Simulation summary

reaction Mo(cyclo[CCHCHCHCHCH])* → Mo* + cyclo[CCHCHCHCHCH]* on Si-terminated tetragonal MoSi2(112) by harmonic transition-state theory on optB88-vdW//rev-vdW-DF2 (remark: the same calculation in rev-vdW-DF2 missed its lab check on barriers; DFT didn't follow the whole path) => lg(k_fwd/s⁻¹) at 200 °C -3.4, lg(k_fwd/s⁻¹) at 300 °C -0.4, lg(k_fwd/s⁻¹) at 400 °C 1.7, lg(k_rev/s⁻¹) at 300 °C, site-normalised, unit coverages 9.8